Formula, Space group, System, Method, Remark, Result
PdTa3, Pm-3n, -, PET-OMAD-S (machine-learned potential), -, formation energy -0.17 eV atom⁻¹
CdCu2SiSeTe3, Cm, -3% uniaxial strain along [100], PET-MAD-S 1.6 (machine-learned potential), -, lowest ω_opt(Γ) (< 0 if imaginary) 43.44 cm⁻¹
MgPb2SSe2, Imm2, -, mBEEF, -, average volume per atom 25.6 Å³/atom
Hf2BaAs2, I4/mmm, -, r2SCAN+SOC, -, average volume per atom 26.0 Å³/atom
ordered In0.75Al0.25P0.5As0.5, P3m1, -1.5% uniaxial strain along [1-100], LDA, -, E_strain 1.574 meV atom⁻¹; σ_uniaxial (tensile > 0) -1.342 GPa
HgZn7S8, P3m1, -, PET-MAD-S 1.6 (machine-learned potential), -, "lowest ω_opt(Γ) (< 0 if imaginary) 20.59 cm⁻¹; κ_l,avg (300 K) 4.110 W/m·K; phonon thermal conductivity perpendicular to the c-axis at 300 K 5.390 W/m·K; lattice thermal conductivity in the c direction at 300 K 1.549 W/m·K; orientation-averaged phonon thermal conductivity at 300 K for isotopically pure material 4.338 W/m·K"
ordered Mg0.5Hg0.5Se, P-4m2, -, PET-MAD-S 1.6 (machine-learned potential), -, average volume per atom 28.0 Å³/atom
Ga3BN2P2, P-4m2, -, vdW-DF-cx, -, conduction-band effective mass 0.16 m_e
AuPt5, P4/mmm, -2.4% biaxial strain in the (001) plane, r²SCAN, -, average volume per atom 15.4 Å³/atom
SnPb2SrO, P4/mmm, on the lattice of Ba2SrSnO, LDA, without LO-TO splitting, highest phonon wavenumber at q = 0 (without LO–TO splitting) 239 cm⁻¹
SrGa2S4, I422, -, GGA-PBEsol, -, average volume per atom 22.9 Å³/atom
ZnCo2V, P4/mmm, +3% shear strain between [110] and [001], GGA-PBEsol, -, electronic DOS in a window of about ±0.2 eV centered on the Fermi energy 1.216 states/eV per atom; average band velocity magnitude at E_F 1.627 10⁵ m/s; E_strain 2.791 meV atom⁻¹; shear stress 2.684 GPa